First-principles data

crystal, symmetry, theory, remark, formation energy [eV per atom], experiment
Pt₂SrZn₃, #191, WC, doubtful: it includes the strain energy of another functional's geometry, -0.6, -
MgTiRhIn, F-43m, DFT (LDA), -, -0.4, -
ordered HgSn₀.₅Si₀.₅As₂, #121, AM05, -, 0.0, -
PtNiGa, P63/mmc, hybrid DFT (HSE06), doubtful: it includes the strain energy of another functional's geometry, -0.6, -
Ba2SrS3, P-3m1, DFT-PBEsol, -, -2.2, -
BaP, #12, DFT-PBEsol, -, -1.0, -
AgGaS₃Zn, #8, rev-vdW-DF2, -, -0.7, -
ordered In₀.₂₅Ga₀.₇₅P₀.₅Sb₀.₅, #5, DFT (r2SCAN), -, -0.3, -
CuHf₂Ru, #225, TM, -, -0.4, -
N₂OSiTi, #9, DFT (r2SCAN), -, -1.9, -
Al₅Bi₂PSb₂, #160, MACE-MPA-0 (machine-learned potential), -, -0.1, -
PtY₂Zn, #38, PET-OMAD-S (machine-learned potential), -, -0.8, -
AgAuCaCdMg, #20, MS1, -, -0.5, -
Cu2CdGeS2Se2, Fmm2, DFT-PBEsol, -, -0.4, -
As₄BeCaSi₂, #82, r2SCAN+rVV10, -, -0.3, -
AlBGa₂P₄, #160, DFT-PBEsol, -, -0.3, -
Cu₃Sn, #139, r2SCAN+rVV10, -, 0.0, Cu3Sn (phase not stated): formation enthalpy -0.0867 eV/atom
Ba₃O₁₈Pb₃Sr₂Ta₄, #174, hybrid DFT (HSE06), -, -2.6, -
Al₃GaLuTi₂, #42, hybrid DFT (HSE06), -, -0.5, -
HgMnSe₂, #166, optPBE-vdW, -, -0.4, -
ordered Sb₂Te₀.₅Se₂.₅, #8, DFT (LDA), -, -0.2, -
Mo3SSe5, P3m1, rev-vdW-DF2, doubtful: it includes the strain energy of another functional's geometry, -0.5, -
Ge₈Pb₃Si₅, #160, SG4, doubtful: it includes the strain energy of another functional's geometry, 0.2, -
ordered HfSe₀.₅S₁.₅, #164, PET-OMat-S+D3(BJ) (machine-learned potential), -, -1.6, -